Calculated properties

formula; symmetry; system; theory; remark; paramagnet's electronic thermal conductivity at 600 K by DMFT [W/(m K)]
ZrCoSi; Pnma; -; r2SCAN+DMFT at 600 K with a fixed double counting; with mostly assumed scattering; 12.1
Fe₅Al₆; I4/mmm, no. 139; double counting: fixed, bands: r2scan, kelvin: 600; r2SCAN+DMFT at 600 K with a fixed double counting; with mostly assumed scattering; 22.1
O3-NaTiO₂; R3̄m, no. 166; -; r2SCAN+DMFT at 600 K; with mostly assumed scattering; 11.6
Sr₅Ti₅O₁₃; P4/m, no. 83; double counting: following, bands: r2scan, kelvin: 600; r2SCAN+DMFT at 600 K; with mostly assumed scattering; 3.4
VMnCoGa; P4̄3m, no. 215; -; r2SCAN+DMFT at 600 K with a fixed double counting; with mostly assumed scattering; 7.4
Ti₃MnB₄; Pmmm, no. 47; -; r2SCAN+DMFT at 600 K with a fixed double counting; with mostly assumed scattering; 27.3
ThCo₃; R3̄m, no. 166; -; r2SCAN+DMFT at 600 K with a fixed double counting; with mostly assumed scattering; 15.4
ScHf3Co8; R3m; -; r2SCAN+DMFT at 600 K with a fixed double counting; with mostly assumed scattering; 21.4
CoOs; Pmma; -; r2SCAN+DMFT at 600 K with a fixed double counting; with mostly assumed scattering; 61.3
Y₄Co₄Ga; C2/m, no. 12; -; r2SCAN+DMFT at 600 K with a fixed double counting; with mostly assumed scattering; 15.5
Al2Ti7O15; C2/m; double counting: fixed, bands: r2scan, kelvin: 600; r2SCAN+DMFT at 600 K with a fixed double counting; with mostly assumed scattering; 4.8
PrCo₁₂B₆; R3̄m, no. 166; -; r2SCAN+DMFT at 600 K with a fixed double counting; with mostly assumed scattering; 21.2
TiCo₅; Cmmm, no. 65; -; r2SCAN+DMFT at 600 K with a fixed double counting; with mostly assumed scattering; 28.6
CoRu₄Si; P4/mmm, no. 123; -; r2SCAN+DMFT at 600 K with a fixed double counting; with mostly assumed scattering; 52.3
TiTa₂O₆; P1̄, no. 2; -; r2SCAN+DMFT at 600 K; with mostly assumed scattering; 1.4
Na₂Co₁₂Si₇; P6̄, no. 174; -; r2SCAN+DMFT at 600 K with a fixed double counting; with mostly assumed scattering; 8.3